Calculated properties

formula	space group	system	method	remark	result
HfMoGe	Pnma	(001) surface, 8.3 Å film	r2SCAN meta-GGA	-	calculated electronic band gap 0.00 eV
tetragonal LaSbO4	I4_1/a	-	optB88-vdW	doubtful	hole conductivity effective mass (directional harmonic mean) 3.495 m_0
monoclinic Co2Pt	C2/m	-	HSE06 hybrid DFT	-	density of states within about 0.2 eV of the Fermi energy 0.341 states/eV per atom; spin polarization near the Fermi level -46.96 %; maximum site-projected spin moment 2.381 Bohr magnetons
ZrSe2	P-6m2	-	rev-vdW-DF2	-	density of states within about 0.4 eV of the Fermi energy 0.335 states/eV per atom
tetragonal HfTa4C5(001)	I4/m	film thickness 8.9 Å	HSE06 hybrid DFT	-	vacuum work function 3.40 eV
hexagonal ordered W0.5Mo0.5SSe	P-6m2	vanadium replacing W (next to 6 S), substituted fraction x = 1/6	vdW-DF-C09	doubtful: it includes the strain energy of another functional's geometry	ΔE_sub -0.43 eV
orthorhombic TaW3Nb	Fmm2	-	GGA-PBEsol	-	θD from the mean sound velocity 331.1 K
tetragonal K2TeI4	I4/mmm	-	HSE06 hybrid DFT	-	GH 3.68 GPa; Hill-averaged Young's modulus 9.54 GPa; c11 21.02 GPa; c12 3.90 GPa; c13 2.36 GPa; c33 13.25 GPa
hexagonal SrPtSb(11-20)	P-6m2	film thickness 9.0 Å	HSE06 hybrid DFT	-	calculated electronic band gap 0.00 eV
cubic TiMnIrSn(110)	F-43m	film thickness 8.7 Å	DFT-LDA	-	maximum site-projected spin moment 3.537 Bohr magnetons
tetragonal Pt5TlAs	P4/mmm	neutral vacancy on the As sublattice (V_{As}), 28-atom supercell, elemental reference states	GGA-PBEsol	-	defect formation enthalpy ΔHf 3.17 eV
trigonal GaSiO3(11-20)	P-31m	film thickness 7.0 Å	WC	-	electron affinity 4.07 eV
Hf2Zr4CO2	C2/m	-	GGA-PBEsol	-	formation energy -1.46 eV per atom
ScAuAgGa	-	slab model of the (110) surface, ~9 Å thick, outermost Ag replaced by Zn	HSE06 hybrid DFT	-	calculated electronic band gap 0.00 eV
orthorhombic Ga3PAs2(110)	C222_1	film thickness 10.6 Å	HSE06 hybrid DFT	-	calculated electronic band gap 1.55 eV
orthorhombic ZrCo6Ge6	Immm	As replacing Ge (As_{Ge}) (site 3 of 3), substituted fraction x = 1/12	r2SCAN meta-GGA	-	density of states within about 0.4 eV of the Fermi energy 0.578 states/eV per atom
monoclinic Zr8C3N2	C2/m	O replacing C (O_{C}) (site 2 of 2), substituted fraction x = 1/6	GGA-PBEsol	-	density of states within about 0.4 eV of the Fermi energy 0.434 states/eV per atom
orthorhombic ordered Sc0.75In0.25N	Cmmm	Y replacing Sc (Y_{Sc}) (site 3 of 3), substituted fraction x = 1/12	r2SCAN+D3(BJ)-ATM	-	ΔE_sub 0.70 eV
tetragonal MgSO4(110)	I4_1/amd	film thickness 11.6 Å	DFT-LDA	-	valence band maximum below the vacuum level 8.27 eV
monoclinic In6P5As	C2	-	r2SCAN+D3(BJ)-ATM	-	CBM effective mass 0.07 m_0
rhombohedral YAlCO	R-3m	neutral vacancy on the Al sublattice (V_{Al}), 32 atoms/cell	HSE06 hybrid DFT	-	calculated highest occupied to lowest unoccupied eigenvalue gap 0.000 eV
hexagonal TaMoSi	P-62m	-	r2SCAN meta-GGA	-	lattice constant a 6.911 angstrom; length of lattice vector c 3.314 angstrom
monoclinic Cu2CdGeSSe3(010)	Cm	film thickness 16.0 Å	GGA-PBEsol	-	calculated Eg^dir 0.493 eV
La2Al2Ge	Cmcm	(100) surface, 6.1 Å film	r2SCAN meta-GGA	doubtful: the cells may differ in a second way, such as a distortion that only some of them made, so their differences needn't come from the stated change	density of states within about 0.2 eV of the Fermi energy 0.602 states/eV per atom